Calculated properties

## gaseous NbF2Cl, name: chlorodifluoroniobium
binary-encounter-Bethe (BEB) theory on G0W0 levels//ωB97X-D3(BJ) results
remark: not checked against measurements
peak total electron-impact ionization cross section: 10.4 Å²
electron energy at the peak of the ionization cross section: 84 eV